DFT results

Compound	Symmetry	Case	Method	Remark	Substitutional energy [eV]
Ga3Bi	P4mm, tetragonal	In_Bi defect, 1/8 substitution	PBEsol	doubtful: it relaxed to a cell whose proportions differ from the given one's by over 8%	0.02
LaNiBi	P63/mmc, hexagonal	Cd_Bi defect, 1/12 substitution	PBEsol	-	1.64